DFT results

MACE-MPA-0 (machine-learned potential) gives Ag2BiPO6 (#146) a ΔH_f of -1.07 eV per atom.
revPBE predicts that Hf2CoNi2Si4 (#44) (remark: doubtful: it includes the strain energy of another functional's geometry) has a ΔH_f of -0.28 eV per atom.
SevenNet-l3i5+D3(BJ) (machine-learned potential) predicts that ZnO (#194) has a ΔH_f of -1.18 eV per atom. Experimentally, ZnO (P63mc) has a formation enthalpy of -350.46 kJ/mol (single crystal, 298.15 K, calorimetry).
r2SCAN predicts that Ti3CrN4 (Pm-3m) has a ΔH_f of -1.67 eV per atom.
RPBE gives Zr3C (#182) (remark: doubtful: it includes the strain energy of another functional's geometry) a ΔH_f of -0.43 eV per atom.
rev-vdW-DF2 gives Sn4STe7 (#156) a ΔH_f of -0.07 eV per atom.
r2SCAN predicts that wurtzite SiGe (P63mc) has a ΔH_f of 0.04 eV per atom.
PBE gives MgSnZn4O6 (P3m1) a ΔH_f of -1.53 eV per atom.
AM05 predicts that SrCuHfO4 (#107) has a ΔH_f of -2.44 eV per atom.
PBE predicts that CrReS6 (#83) (remark: doubtful: it includes the strain energy of another functional's geometry) has a ΔH_f of -0.09 eV per atom.
PBE+D3(BJ) predicts that NbWV2S8 (#187) (ferromagnetic configuration) has a ΔH_f of -1.01 eV per atom.
PET-OMat-S (machine-learned potential) gives NiIn2 (P-3m1) a ΔH_f of 0.07 eV per atom.